First-principles data

crystal  case  theory  remark  change in adsorption energy relative to the clean surface (positive = weaker binding) [eV]
H2O/Ru(10-15) with 1.8 EtCp nm⁻² preadsorbed  in-plane cell area 1.69 nm²  optB88-vdW//rev-vdW-DF2  the same calculation in rev-vdW-DF2 missed its lab check on clean surfaces; the clean surface's cell may differ in width  0.09